Computed values

At the r2SCAN ΔSCF on r2SCAN+rVV10 geometries level, an O atom (in C4H10O3P; bonded to P, and to Hf of the surface) of reacted BuPO3H2 (split into C4H10O3P (on Hf) and H (on O)) on amorphous HfO2 surface at a coverage of 6.7 OH per nm² (areal coverage of 0.42 per square nanometer) (remark: its lab check passed, but had no case like this; one small patch, and a learned potential made the glass; other products may be lower) shows a core-level O 1s binding energy (from the vacuum level of the adsorbate-free surface, calibrated to one measured line) of 535.77 eV, a core-level O 1s binding-energy shift (relative to the substrate's own line) of 1.42 eV, an initial-state part of the O 1s shift (relative to the substrate's own line) of 0.42 eV and a final-state (screening) part of the O 1s shift (relative to the substrate's own line) of 1.00 eV.